At the HSE level, Y4SnAsS2 in P2/m shows a calculated band gap of 0.00 eV.